Calculated properties

1. Cd2Al3GaTe8 in #5: M06-2X calculated Eg 4.73 eV
2. orthorhombic perovskite magnesium titanate: GW (G0W0@HSE06) strong-absorption onset (α = 10 μm⁻¹) 4.775 eV, reflectivity at 589 nm 14.29 %, n(589 nm) 2.215, k at 589 nm 0.000, n(193 nm) 2.485, k at 193 nm 1.649; vs experiment: MgTiO3 (geikielite (hexagonal), R-3): refractive index = 2.19 (mean index)
3. C2Cl16Si6 in #2: r²SCAN+rVV10 calculated Eg 4.96 eV
4. Sr4Au3Sb in I4/mmm, -1% biaxial strain in the (001) plane: r²SCAN+SOC volume 28.6 Å³ per atom
5. NiCo4Pd in #156, lattice fixed to that of PtCo4Pd: OFR2 mean density of states in a window of roughly ±0.2 eV centred on EF 0.886 states/eV per atom, DOS spin polarization near EF -63.03 %, highest spin magnetic moment among all atomic sites 1.858 Bohr magnetons
6. YTi3N4 in #194, lattice fixed to that of YHf3N4: PBEsol+DMFT long-time d-shell moment in the paramagnet (maximum over sites) 0.138 Bohr magnetons, largest equal-time local magnetic moment of any d shell 1.417 Bohr magnetons, quasiparticle mass enhancement 1/Z 1.214
7. Ga3Al5N8 in #6, 50% unlike-species pairs, Pm ordering: DFT (r2SCAN) ΔHf -1.31 eV/atom
8. HgIn4Sb4Se in R3m: DFT (r2SCAN) volume 34.3 Å³ per atom